Simulation summary

With RPBE ΔSCF on r2SCAN+rVV10 geometries, we obtain for a C atom (in C3H9Si; bonded to 3 H and Si, and to W of the surface; one of 2 alike) of reacted SiHMe3 (split into C3H9Si (on W) and H (on W)) on bare W(110) slab (coverage 0.88 × 10¹⁴ cm⁻²) (remark: not checked against measurements; other products may be lower) a core-level C 1s binding-energy shift (relative to C bonded to 3 H and Si in gaseous SiHMe3, after adding the adsorbate-free surface's work function) of -1.31 eV.

With HSE06 ΔSCF on r2SCAN geometries, we obtain for the $\mathrm{O_{N}}$-$\mathrm{C_{B}}$ complex in c-boron nitride (charge 0, atom: C with 3 N at 1.46 to 1.47 Å, part of the defect) (remark: such values missed their lab check) a core-level C 1s binding-energy shift (relative to C on N's site at charge -1) of 3.74 eV.

With PBEsol ΔSCF on r2SCAN+rVV10 geometries, we obtain for a C atom (in a molecule with no bond to the surface; bonded to H, C and N; 0.6 Å below the adsorbate-free surface's top heavy atom) of intact adsorbed imidazole on amorphous SiO$_{2}$ bearing 4.1 silicon-bound CH$_{3}$ groups per square nanometer (coverage 0.69 × 10¹⁴ cm⁻²) (remark: not checked against measurements; one small patch, and a learned potential made the glass) a core-level C 1s binding-energy shift (relative to C bonded to H, C and N in gaseous imidazole, 1.37 and 1.37 Å from its heavy neighbours) of -1.34 eV.

With PBEsol ΔSCF on r2SCAN+rVV10 geometries, we obtain for a C atom (bonded to 3 H and Al) of intact adsorbed AlMeCl2 on bare Si(100) in the p(2×2) buckled-dimer reconstruction (coverage 0.85 × 10¹⁴ cm⁻²) (remark: not checked against measurements; at best metastable, as a reacted form is lower) a core-level C 1s binding-energy shift (relative to C bonded to 3 H and Al in gaseous AlMeCl2) of -1.35 eV.

With PBEsol ΔSCF on r2SCAN+rVV10 geometries, we obtain for a C atom (bonded to H and 2 C) of intact adsorbed hexafluoroacetylacetone (enol) on pristine (0001) facet of α-phase Al$_{2}$O$_{3}$ (coverage 0.73 × 10¹⁴ cm⁻²) (remark: not checked against measurements; at best metastable, as a reacted form is lower; a bond of the surface opens) a core-level C 1s binding-energy shift (relative to C bonded to H and 2 C in gaseous Hhfac) of -1.68 eV.

Calculations on a C atom (bonded to 3 H and Si; one of 3 alike) of intact adsorbed SiMe3(OMe) on clean (010) face of orthorhombic NiSi (Pnma, shortest axis b) (coverage 0.89 × 10¹⁴ cm⁻²) with RPBE ΔSCF on r2SCAN+rVV10 geometries (remark: not checked against measurements; the thin slab distorts; the surface is metastable, as it has a lower form) yield a core-level C 1s binding-energy shift (relative to C bonded to 3 H and Si in gaseous SiMe3(OMe), after adding the adsorbate-free surface's work function) of -0.61 eV.

Calculations on a C atom (bonded to 3 H and N; one of 9 alike) of intact adsorbed Ta(NMe2)5 on bare Mo(110) (coverage 0.89 per nm²) with RPBE ΔSCF on r2SCAN+rVV10 geometries (remark: not checked against measurements; partly dissociated, with a bond stretched by over 18%; at best metastable, as a reacted form is lower) yield a core-level C 1s binding-energy shift (relative to C bonded to 3 H and N in gaseous Ta(NMe2)5, after adding the adsorbate-free surface's work function) of -0.63 eV.

Calculations on a C atom (bonded to 3 H and N; one of 4 alike) of intact adsorbed SiMe2(NMe2)2 on clean TiN(100) surface (coverage 0.86 × 10¹⁴ cm⁻²) with PBEsol ΔSCF on r2SCAN+rVV10 geometries (remark: not checked against measurements; the hole is probably overscreened in this small cell) yield a core-level C 1s binding-energy shift (relative to C bonded to 3 H and N in gaseous SiMe2(NMe2)2, after adding the adsorbate-free surface's work function) of -1.20 eV.

With HSE06 ΔSCF on r2SCAN+rVV10 geometries, we obtain for a C atom (bonded to 3 H and C; C-C 1.53 Å; one of 3 alike) of intact adsorbed SiH3(NiPr2) on pristine surface of amorphous InGaZnO$_{4}$ (coverage 0.86 × 10¹⁴ cm⁻²) (remark: not checked against measurements; one small patch, and a learned potential made the glass; partly dissociated, with a bond stretched by over 18%; at best metastable, as a reacted form is lower; a bond of the surface opens) a core-level C 1s binding-energy shift (relative to C bonded to 3 H and C in gaseous SiH3(NiPr2)) of 0.78 eV.

With PBEsol ΔSCF on r2SCAN+rVV10 geometries, we obtain for a C atom (bonded to N and 2 C; C-N 1.35 Å, C-C 1.41 to 1.43 Å) of intact adsorbed benzotriazole on clean RuAl(110) surface (coverage 1.00 × 10¹⁴ cm⁻²) (remark: not checked against measurements) a core-level C 1s binding-energy shift (relative to C bonded to N and 2 C in gaseous benzotriazole, 1.36, 1.39 and 1.41 Å from its heavy neighbours, after adding the adsorbate-free surface's work function) of -1.54 eV.

Calculations on a C atom (bonded to H, O and 2 C) of intact adsorbed iPrOH on CoSi$_{2}$(111) without adsorbates, its outer trilayer consisting of one Co plane between two Si planes (coverage 0.91 × 10¹⁴ cm⁻²) with PBEsol ΔSCF on r2SCAN+rVV10 geometries (remark: not checked against measurements) yield a core-level C 1s binding-energy shift (relative to C bonded to H, O and 2 C in gaseous iPrOH, after adding the adsorbate-free surface's work function) of -0.29 eV.

Calculations on a C atom (in CH3O3S; bonded to 3 H and S) of reacted MeSO3H (split into CH3O3S (on Hf) and H (on O)) on a-HfO$_{2}$ functionalized with OH at 6.7 groups/nm² (coverage 0.84 × 10¹⁴ cm⁻²) with HSE06 ΔSCF on r2SCAN+rVV10 geometries (remark: not checked against measurements; one small patch, and a learned potential made the glass; other products may be lower) yield a core-level C 1s binding-energy shift (relative to C bonded to 3 H and S in gaseous MeSO3H) of -1.74 eV.

Calculations on a C atom (in C9H21O6Ti; bonded to 2 O and 2 C) of the adsorbed product of the step O-Ti(OiPr)3* + O3 → O-Ti(OiPr)2(OCMe2-OOOH)* (earlier: Ti(OiPr)4 binds at O-H and loses OiPr as iPrOH) on surface-hydroxylated anatase TiO$_{2}$(001) (4.7 OH_t/nm²) (coverage 0.78 × 10¹⁴ cm⁻²) with r2SCAN ΔSCF on r2SCAN+rVV10 geometries (remark: not checked against measurements; the real surface's full reconstruction is left out; the product may have lower forms) yield a core-level C 1s binding-energy shift (relative to C bonded to H, O and 2 C in gaseous Ti(OiPr)4) of 1.26 eV, an initial-state part of the C 1s shift (relative to C bonded to H, O and 2 C in gaseous Ti(OiPr)4) of 2.32 eV and a final-state (screening) part of the C 1s shift (relative to C bonded to H, O and 2 C in gaseous Ti(OiPr)4) of -1.06 eV.

With PBEsol ΔSCF on r2SCAN+rVV10 geometries, we obtain for a C atom (in C14H17Ru; bonded to H, 2 C and Ru, and to Ir of the surface) of the adsorbed product of the step Ru(EtCp)2 → C14H17Ru* + H* (Ru(EtCp)2 dissociates at a C-H bond of an ethyl's CH3) on bare Ir(111) (coverage 0.98 per nm²) (remark: not checked against measurements; the product may have lower forms) a core-level C 1s binding-energy shift (relative to C bonded to H, 2 C and Ru in gaseous Ru(EtCp)2, 1.43, 1.43 and 2.18 Å from its heavy neighbours, after adding the adsorbate-free surface's work function) of 0.38 eV.

Calculations on a C atom (bonded to H and 2 C, and to Ta of the surface; C-C 1.49 Å, C-surface Ta 2.32 Å) of intact adsorbed pyridine on distorted form of the adsorbate-free c-TaN(100) surface (coverage 0.65 × 10¹⁴ cm⁻²) with r2SCAN ΔSCF on r2SCAN+rVV10 geometries (remark: not checked against measurements; the thin slab distorts; the surface is metastable, as it has a lower form; the slab is probably too thin, so it may be 0.4 eV off) yield a core-level C 1s binding-energy shift (relative to C bonded to H and 2 C in gaseous pyridine, 1.39 and 1.39 Å from its heavy neighbours, after adding the adsorbate-free surface's work function) of -3.45 eV, an initial-state part of the C 1s shift (relative to C bonded to H and 2 C in gaseous pyridine, 1.39 and 1.39 Å from its heavy neighbours, after adding the adsorbate-free surface's work function) of -0.89 eV and a final-state (screening) part of the C 1s shift (relative to C bonded to H and 2 C in gaseous pyridine, 1.39 and 1.39 Å from its heavy neighbours, after adding the adsorbate-free surface's work function) of -2.56 eV.

With PBEsol ΔSCF on r2SCAN+rVV10 geometries, we obtain for a C atom (bonded to 3 H and C) of intact adsorbed GaEt3 on clean (001)-oriented C54 TiSi$_{2}$ surface (coverage 0.64 × 10¹⁴ cm⁻²) (remark: not checked against measurements; the thin slab distorts; the surface is metastable, as it has a lower form; at best metastable, as a reacted form is lower) a core-level C 1s binding-energy shift (relative to C bonded to 3 H and C in gaseous GaEt3, after adding the adsorbate-free surface's work function) of -1.50 eV.